Ga7AlO12 (space group P-1), neutral O vacancy, site 2i at 0.12 0.88 0.62, O-rich by r2SCAN meta-GGA => defect formation energy without geometry optimisation 5.09 eV, change in total magnetic moment 0.0 μ_B
4H-silicon carbide (space group P6₃mc), Sr on the C site (SrC), position 2a, x/a = 0, y/b = 0, z/c = 0.19 by r²SCAN with HSE06 band edges (remark: further charges may be stable) => zero-phonon line for hole capture in charge state +2 1.64 eV, Franck–Condon relaxation energy on hole trapping by the +2 charge state 0.30 eV, mean phonon energy ħω for hole capture at q = +2 81 meV, HR factor S, lower limit (h⁺ capture, charge state +2) 3.7, classical barrier for nonradiative hole capture in charge state +2 1.51 eV, free-to-bound emission peak (radiative hole capture, initial q = +2) 1.34 eV